DFT results

When LaCu4Al in Cmmm is calculated with DFT (r2SCAN), the calculated density is 7.17 g/cm^3, the E_hull (compound itself excluded from the hull) is -4 meV/atom, the atomisation energy per atom is 4.13 eV per atom and the total DOS at the Fermi energy is 0.48 per eV per atom.